Computed values

[MS-PBEl] tetragonal In3ZnBa [I4mm, tetragonal]: electronic density of states near the Fermi level (within about 0.2 eV) = 0.378 states/eV per atom
[HISS] orthorhombic Au4Pd6EuLa [Immm, orthorhombic]: calculated E_gap = 0.00 eV